First-principles data

DFT (PBEsol) gives the (001) surface of Ca2NH (Fd-3m) (12.5 Å film) a surface energy of 0.65 J m-2.
PET-MAD-S 1.6 (machine-learned potential) predicts that a (100) slab of Pd₄BiAs₃ (Imm2) (9.7 Å film) has a surface energy of 0.72 J m-2.
r2SCAN meta-GGA predicts that a (100) slab of SrCo₂Ga₂ (P4/nmm) (6.2 Å film) has a density of states within about 0.2 eV of the Fermi energy of 0.553 states/eV per atom, a near-EF spin polarization of -21.13 % and a largest atomic spin magnetic moment of 1.618 Bohr magnetons.
vdW-DF2 gives Y₂NiAl₄Si₂ (I4/mmm) (remark: doubtful: it includes the strain energy of another functional's geometry) a formation energy of -0.53 eV/atom.
DFT (PBEsol) gives ZrMoN₂ (R-3) a unit-cell parameter a of 5.104 angstrom and a c of 17.34 angstrom.
AM05 predicts that a fluorine substitutional on oxygen (5-fold site) in Rb₃FeO₃ (C2/m) (1 in 12) has a calculated widest DOS gap near the Fermi level EF of 0.836 eV and a calculated E_LUMO − E_HOMO of 0.836 eV.
rev-vdW-DF2 predicts that a (11-20) film of CaAuAs (about 11 Å thick (on the ordered crystal's own axes), with Bi for the outermost As) has a density of states within about 0.2 eV of the Fermi energy of 0.290 states/eV per atom.
DFT (PBEsol) predicts that a zinc substitutional on indium (site 1 of 2) in In₂Al₄N₃P₃ (P1) (1 in 4) has a density of states within about 0.4 eV of the Fermi energy of 0.139 states/eV per atom.